Computed values

With PBE0-D3(BJ) on r²SCAN+rVV10 geometries, we obtain for the reaction P-O + CH3OH → P-OCH3 + H-O of one molecule with one P-O bond in BPSG (Si28B6P4O75 model, Si:B:P = 14:3:2) (for one 1.57 Å bond taken as typical, with O (linking 1 P and 1 Si at 123°) displaced from the attacked P (4-fold coordinated by O)) (remark: not checked against measurements; the glass is a bond-switching model) an energy of the molecular precursor state relative to the gas-phase molecule plus the empty glass of -0.56 eV.
With PBE0-D3(BJ) on r²SCAN+rVV10 geometries, we obtain for the reaction C=C + HCl → C(Cl)-CH of one molecule with one C=C bond in a-C:H network whose H atomic fraction is 36% (represented by C96H54) (at one 1.37 Å bond picked for a low product, with the attacked C bonded to 1 H and 2 C, and the double bond's other C to 3 C at angles of 108° and 127° to the bond) (remark: not checked against measurements; the glass is a bond-switching model; other bonds change too; the molecule is no longer intact at the start) an energy of the molecular precursor state relative to the gas-phase molecule plus the empty glass of -0.99 eV.
With r²SCAN on r²SCAN+rVV10 geometries, we obtain for the reaction Si-O + HF → Si-F + H-O of one molecule with one Si-O bond in a-Na2Si2O5 (a single typical 1.61 Å bond between the attacked Si (bound to 4 O) and the leaving O (bound to 2 Si, bond angle 162°)) (remark: not checked against measurements; a learned potential made the glass; other bonds change too; the search is unsure in glasses with a metal) an energy of the molecular precursor state relative to the gas-phase molecule plus the empty glass of -0.02 eV.
Calculations on the reaction Si-C + HBr → Si-Br + H-C of one molecule with one Si-C bond in amorphous SiC:H with a hydrogen content of 42 at.% (simulation cell Si40C44H60) (single typical site, bond length 1.88 Å, first shell of target Si: 4 C, of leaving C: 2 H and 2 Si, angles to the bond at C: 107°, 108°, 111°) with r²SCAN on r²SCAN+rVV10 geometries (remark: not checked against measurements; the glass is a bond-switching model) yield an energy of the molecular precursor state relative to the gas-phase molecule plus the empty glass of 0.04 eV.
With r²SCAN+rVV10, we obtain for the reaction Ge-Ge + HF → Ge-F + H-Ge of one molecule with one Ge-Ge bond in a-GeSe (at one 2.5 Å bond picked for a low product, with the attacked Ge bonded to 3 Se and 1 Ge, and the leaving Ge to 4 Ge at angles of 82°, 107° and 112° to the bond) (remark: not checked against measurements; a learned potential made the glass) an energy of the molecular precursor state relative to the gas-phase molecule plus the empty glass of 0.05 eV.
Calculations on the reaction Si-O + HCl → Si-Cl + H-O of one molecule with one Si-O bond in borosilicate glass with an atomic ratio B:Si = 4:15 (modeled as Si30B8O72) (single reaction site chosen for low E_product, 1.63 Å bond, first shell of attacked Si: 4 O, of leaving O: 1 B and 1 Si, θ(Si–O–B) = 137°) with r²SCAN on r²SCAN+rVV10 geometries (remark: not checked against measurements; the glass is a bond-switching model) yield an energy of the molecular precursor state relative to the gas-phase molecule plus the empty glass of 0.92 eV.
Calculations on the reaction Si-H + CH3OH → Si-OCH3 + H2 of one molecule with one Si-H bond in amorphous H12Si108 (a-Si:H, 10 at.% H) (typical single bond, r = 1.49 Å, attacked Si (1 H, 3 Si), leaving H (1 Si)) with r²SCAN on r²SCAN+rVV10 geometries (remark: not checked against measurements; a learned potential made the glass; some cells of the glass have a lower form) yield an energy of the molecular precursor state relative to the gas-phase molecule plus the empty glass of -0.16 eV.
Calculations on the reaction Y-O + NH3 → Y-NH2 + H-O of one molecule with one Y-O bond in a-Y2O3 (for one 2.44 Å Y–O linkage taken as typical, its attacked Y having 6 bonds to O and its outgoing O bridging 4 Y at 100°, 106° and 142° to the linkage) with r²SCAN+rVV10 (remark: not checked against measurements; a learned potential made the glass; other bonds change too; the search is unsure in glasses with a metal; counted from a lower form of the glass) yield an energy of the molecular precursor state relative to the gas-phase molecule plus the empty glass of -0.04 eV.
Calculations on the reaction Si-O + NH3 → Si-NH2 + H-O of one molecule with one Si-O bond in amorphous La2Si2O7 (at one 1.64 Å bond picked for a low product, with the attacked Si bonded to 4 O, and the leaving O to 1 Si and 2 La at angles of 86° and 165° to the bond) with rev-vdW-DF2 on r²SCAN+rVV10 geometries (remark: not checked against measurements; a learned potential made the glass; other bonds change too; the search is unsure in glasses with a metal) yield an energy of the molecular precursor state relative to the gas-phase molecule plus the empty glass of -0.99 eV.
Calculations on the reaction Si-N + HCl → Si-Cl + H-N of one molecule with one Si-N bond in hydrogenated amorphous silicon carbonitride (SiCN:H) with 21% H (modelled as Si46N32C26H28) (at one 1.73 Å bond picked as typical, with the attacked Si bonded to 2 N and 2 C, and the leaving N to 3 Si at angles of 121° and 122° to the bond) with r²SCAN on r²SCAN+rVV10 geometries (remark: not checked against measurements; the glass is a bond-switching model; this glass's gap and easiest reactions may be those of defects) yield an energy of the molecular precursor state relative to the gas-phase molecule plus the empty glass of 1.29 eV.
With PBE0-D3(BJ) on r²SCAN+rVV10 geometries, we obtain for the reaction Si-O + CH3OH → Si-OCH3 + H-O of one molecule with one Si-O bond in amorphous SiOCN with 11 at.% H (Si40O40N18C10H14 model) (for cleavage of one 1.63 Å bond selected for a low transition-state energy, where the attacked Si has 4 O neighbors and the departing O has 2 Si neighbors, with an Si–O–Si angle of 156°) (remark: not checked against measurements; the glass is a bond-switching model) an energy of the molecular precursor state relative to the gas-phase molecule plus the empty glass of -0.80 eV.
Calculations on the reaction Zn-O + NH3 → Zn-NH2 + H-O of one molecule with one Zn-O bond in amorphous InGaZnO4 (at one 2.01 Å bond picked as typical, with the attacked Zn bonded to 4 O, and the leaving O to 2 Zn and 2 In at angles of 107°, 118° and 127° to the bond) with PBE0-D3(BJ) on r²SCAN+rVV10 geometries (remark: not checked against measurements; a learned potential made the glass; other bonds change too; the search is unsure in glasses with a metal) yield an energy of the molecular precursor state relative to the gas-phase molecule plus the empty glass of 2.22 eV.
With PBE0-D3(BJ) on r²SCAN+rVV10 geometries, we obtain for the reaction Si-N + H2S → Si-SH + H-N of one molecule with one Si-N bond in a-Si2N2O (for one typical Si–N bond of length 1.75 Å, Si bound to 1 O and 3 N, departing N bound to 3 Si, Si–N–Si angles of 87° and 134° to this bond) (remark: not checked against measurements; a learned potential made the glass) an energy of the molecular precursor state relative to the gas-phase molecule plus the empty glass of -0.10 eV.
Calculations on the reaction P-O + H2S → P-SH + H-O of one molecule with one P-O bond in phosphosilicate glass with one P to eight Si (modelled as Si32P4O74) (at one 1.56 Å bond picked as typical, with the attacked P bonded to 4 O, and the leaving O to 1 P and 1 Si at an angle of 153° to the bond) with r²SCAN+rVV10 (remark: not checked against measurements; the glass is a bond-switching model) yield an energy of the molecular precursor state relative to the gas-phase molecule plus the empty glass of 0.29 eV.
With r²SCAN+rVV10, we obtain for the reaction Si-O + HCl → Si-Cl + H-O of one molecule with one Si-O bond in densified vitreous SiO2 (for cleavage of one 1.65 Å bond selected for a low transition-state energy, where the attacked Si has 4 O neighbors and the departing O has 2 Si neighbors, with an Si–O–Si angle of 116°) (remark: not checked against measurements; the glass is a bond-switching model) an energy of the molecular precursor state relative to the gas-phase molecule plus the empty glass of -0.44 eV.
With rev-vdW-DF2 on r²SCAN+rVV10 geometries, we obtain for the reaction Mg-O + NH3 → Mg-NH2 + H-O of one molecule with one Mg-O bond in a-CaMgSi2O6 (a 1.97-Å bond chosen so that the product is low in energy, with 4 O on the attacked Mg and 1 Si plus 2 Mg on the leaving O at 112° and 125° to the bond) (remark: not checked against measurements; a learned potential made the glass; other bonds change too; the search is unsure in glasses with a metal) an energy of the molecular precursor state relative to the gas-phase molecule plus the empty glass of -0.27 eV.
Calculations on the reaction Al-O + H2 → Al-H + H-O of one molecule with one Al-O bond in amorphous Zr2Al2O7 (at one 1.73 Å bond picked as typical, with the attacked Al bonded to 4 O, and the leaving O to 2 Al and 1 Zr at angles of 117° and 130° to the bond) with r²SCAN on r²SCAN+rVV10 geometries (remark: not checked against measurements; a learned potential made the glass; other bonds change too; the search is unsure in glasses with a metal) yield an energy of the molecular precursor state relative to the gas-phase molecule plus the empty glass of 1.40 eV.
Calculations on the reaction Hf-O + CH3OH → Hf-OCH3 + H-O of one molecule with one Hf-O bond in a-HfSiO4 (for one 1.87 Å Hf–O bond selected for low product energy, attacked Hf coordinated by 6 O, leaving O by 2 Hf, Hf–O–Hf angle 149°) with rev-vdW-DF2 on r²SCAN+rVV10 geometries (remark: not checked against measurements; a learned potential made the glass; other bonds change too; the search is unsure in glasses with a metal) yield an energy of the molecular precursor state relative to the gas-phase molecule plus the empty glass of -0.25 eV.
Calculations on the reaction Si-O + H2S → Si-SH + H-O of one molecule with one Si-O bond in Si36O75H6 model of amorphous SiO2 with a 1:6 OH-to-Si ratio (a single typical 1.59 Å bond between the attacked Si (bound to 4 O) and the leaving O (bound to 2 Si, bond angle 172°)) with r²SCAN on r²SCAN+rVV10 geometries (remark: not checked against measurements; the glass is a bond-switching model) yield an energy of the molecular precursor state relative to the gas-phase molecule plus the empty glass of 0.60 eV.
With r²SCAN+rVV10, we obtain for the reaction Zn-O + H2 → Zn-H + H-O of one molecule with one Zn-O bond in a-Zn2SiO4 (one scissile bond of 3.4 Å picked for a low-energy TS, attacked Zn centre bearing 3 O, departing O bearing 1 Si and 1 Zn at 107° and 120° to the scissile bond) (remark: not checked against measurements; a learned potential made the glass; other bonds change too; the search is unsure in glasses with a metal; counted from a lower form of the glass) an energy of the molecular precursor state relative to the gas-phase molecule plus the empty glass of -0.10 eV.
With r²SCAN+rVV10, we obtain for the reaction Si-H + H2 → Si-H + H2 of one molecule with one Si-H bond in Si52N56H16 supercell representing Si-rich amorphous SiN:H with 13 at% H (one site selected for low final-state energy, d(Si–H) = 1.48 Å, attacked Si with 2 H and 2 N neighbors, leaving H with 1 Si) (remark: not checked against measurements; the glass is a bond-switching model) an energy of the molecular precursor state relative to the gas-phase molecule plus the empty glass of -0.02 eV.
With r²SCAN on r²SCAN+rVV10 geometries, we obtain for the reaction Si-O + NH3 → Si-NH2 + H-O of one molecule with one Si-O bond in a-ZrSiO4 (for a representative 1.64 Å bond between the Si under attack (bound to 4 O) and the leaving-group O (bound to 1 Si and 2 Zr, at 113° and 132° to the bond)) (remark: not checked against measurements; a learned potential made the glass; other bonds change too; the search is unsure in glasses with a metal) an energy of the molecular precursor state relative to the gas-phase molecule plus the empty glass of -0.95 eV.
Calculations on the reaction W-O + HBr → W-Br + H-O of one molecule with one W-O bond in a-WO3 (at one 1.7 Å bond picked for a low transition state, with the attacked W bonded to 5 O, and the leaving O to 1 W) with rev-vdW-DF2 on r²SCAN+rVV10 geometries (remark: not checked against measurements; a learned potential made the glass; its cells are open ones, with large voids; the search is unsure in glasses with a metal) yield an energy of the molecular precursor state relative to the gas-phase molecule plus the empty glass of -0.40 eV.